DFT results

We ran DFT-r2SCAN on a free-standing 0.98 nm diameter [110] nanowire of RhAl (space group Pm-3m) (24 atoms per unit cell, composition Al₁₂Rh₁₂) and found that its DOS at E_F is 0.354 states/(eV atom).
When interstitial Pt (Ptᵢ) in diamond cubic Si (space group Fd-3m) is calculated with DFT-HSE06 (remark: a lower state may be missing; a further charge may be stable; this method missed its lab check), the only thermodynamically stable charge state is 0.00 e.
We ran DFT-r2SCAN on an O atom (bonded to 2 In, 1 Ga and 1 Zn at 1.93 to 2.24 Å) in amorphous In-Ga-Zn-O (In:Ga:Zn = 2:2:1) (defect-free, melt-quenched sample 6) (remark: such values missed their lab check; a learned potential made the glass) and found that its ¹⁷O NMR quadrupolar coupling parameter C_Q is -2.84 MHz and its asymmetry parameter η of the electric field gradient tensor is 0.67.
We ran DFT-r2SCAN on an O vacancy near the interface of monoclinic HfO₂ with its (001) face on amorphous SiO₂ (0.2 Å into the monoclinic HfO2 from interface 1, total charge 0, reaction: the O vacancy + H2 → 2 H on its cations) (remark: one path at one site in one model; only H's modes are counted; not checked against measurements) and found that its ZPE(TS) − ZPE(initial state), H isotope is 0.055 eV, its forward-barrier shift from zero-point motion with deuterium is 0.039 eV, its ΔE_ZPE,rev (H) is -0.062 eV, its ΔZPE of the reverse barrier with deuterium is -0.044 eV, its ZPE correction to ΔE_rxn with ordinary hydrogen (protium) is 0.117 eV and its ZPE correction to ΔE_rxn with D in place of H is 0.083 eV.